First-principles data

formula, space group, functional, result
Y4RuIn3, P4/mmm, r²SCAN, plasma energy 3.48 eV; rms Fermi velocity ⟨v_F²⟩^(1/2) 5.15 ×10⁵ m/s; resistivity–mean free path product (ρλ) 23.1 ×10⁻¹⁶ Ω m²; minimum plasma frequency 3.43 eV; largest principal plasma frequency 3.58 eV; resistivity–mean free path product along the best axis 19.4 ×10⁻¹⁶ Ω m²
Zr4TaC4, I4/m, r²SCAN, plasma energy 3.34 eV; rms Fermi velocity ⟨v_F²⟩^(1/2) 3.84 ×10⁵ m/s; resistivity–mean free path product (ρλ) 19.0 ×10⁻¹⁶ Ω m²; minimum plasma frequency 3.08 eV; largest principal plasma frequency 3.46 eV; resistivity–mean free path product along the best axis 19.0 ×10⁻¹⁶ Ω m²
CaLaC, C2/m, r²SCAN, plasma energy 2.12 eV; rms Fermi velocity ⟨v_F²⟩^(1/2) 3.03 ×10⁵ m/s; resistivity–mean free path product (ρλ) 36.7 ×10⁻¹⁶ Ω m²; minimum plasma frequency 1.22 eV; largest principal plasma frequency 2.87 eV; resistivity–mean free path product along the best axis 22.5 ×10⁻¹⁶ Ω m²
Y3ReC3, Cmcm, r²SCAN, plasma energy 1.90 eV; rms Fermi velocity ⟨v_F²⟩^(1/2) 2.85 ×10⁵ m/s; resistivity–mean free path product (ρλ) 41.6 ×10⁻¹⁶ Ω m²; minimum plasma frequency 1.84 eV; largest principal plasma frequency 1.97 eV; resistivity–mean free path product along the best axis 38.2 ×10⁻¹⁶ Ω m²
Sr4Ca3Ag2, C2/m, r²SCAN, plasma energy 2.07 eV; rms Fermi velocity ⟨v_F²⟩^(1/2) 3.44 ×10⁵ m/s; resistivity–mean free path product (ρλ) 43.4 ×10⁻¹⁶ Ω m²; minimum plasma frequency 1.85 eV; largest principal plasma frequency 2.20 eV; resistivity–mean free path product along the best axis 41.3 ×10⁻¹⁶ Ω m²
V3Co2Pt2, Cmmm, r²SCAN, plasma energy 3.53 eV; rms Fermi velocity ⟨v_F²⟩^(1/2) 2.90 ×10⁵ m/s; resistivity–mean free path product (ρλ) 12.6 ×10⁻¹⁶ Ω m²; minimum plasma frequency 2.22 eV; largest principal plasma frequency 4.83 eV; resistivity–mean free path product along the best axis 7.08 ×10⁻¹⁶ Ω m²
Ni3Pd5, Cmmm, r²SCAN, plasma energy 5.43 eV; rms Fermi velocity ⟨v_F²⟩^(1/2) 4.63 ×10⁵ m/s; resistivity–mean free path product (ρλ) 10.3 ×10⁻¹⁶ Ω m²; minimum plasma frequency 5.30 eV; largest principal plasma frequency 5.49 eV; resistivity–mean free path product along the best axis 9.75 ×10⁻¹⁶ Ω m²
SrRh2O4, I4_1, r²SCAN, plasma energy 0.63 eV; rms Fermi velocity ⟨v_F²⟩^(1/2) 0.90 ×10⁵ m/s; resistivity–mean free path product (ρλ) 123 ×10⁻¹⁶ Ω m²; minimum plasma frequency 0.54 eV; largest principal plasma frequency 0.78 eV; resistivity–mean free path product along the best axis 85.1 ×10⁻¹⁶ Ω m²
NaCl-type neptunium nitride, -, r²SCAN, plasma energy 3.40 eV; rms Fermi velocity ⟨v_F²⟩^(1/2) 3.31 ×10⁵ m/s; resistivity–mean free path product (ρλ) 17.4 ×10⁻¹⁶ Ω m²; spin polarization of the current -39 %
Ca6NiAs2, P-62m, r2SCAN+rVV10, plasma energy 1.27 eV; rms Fermi velocity ⟨v_F²⟩^(1/2) 2.22 ×10⁵ m/s; resistivity–mean free path product (ρλ) 82.9 ×10⁻¹⁶ Ω m²; minimum plasma frequency 0.34 eV; largest principal plasma frequency 2.15 eV; resistivity–mean free path product along the best axis 30.6 ×10⁻¹⁶ Ω m²
Ba3Ni, Cmcm, r2SCAN+rVV10, plasma energy 1.66 eV; rms Fermi velocity ⟨v_F²⟩^(1/2) 2.46 ×10⁵ m/s; resistivity–mean free path product (ρλ) 46.3 ×10⁻¹⁶ Ω m²; minimum plasma frequency 1.25 eV; largest principal plasma frequency 2.24 eV; resistivity–mean free path product along the best axis 25.4 ×10⁻¹⁶ Ω m²
Ba4Al5, P63/mmc, r²SCAN, plasma energy 1.41 eV; rms Fermi velocity ⟨v_F²⟩^(1/2) 2.53 ×10⁵ m/s; resistivity–mean free path product (ρλ) 72.8 ×10⁻¹⁶ Ω m²; minimum plasma frequency 1.29 eV; largest principal plasma frequency 1.62 eV; resistivity–mean free path product along the best axis 61.6 ×10⁻¹⁶ Ω m²